We ran r2SCAN on a (102) slab of CuAlSeS (I212121, no. 24) and found that its γ_surf is 0.60 J/m2.
We ran r²SCAN+rVV10 on a (331) slab of ordered Cd0.875Zn0.125Te (F-43m, no. 216) and found that its γ_surf is 0.47 J/m2.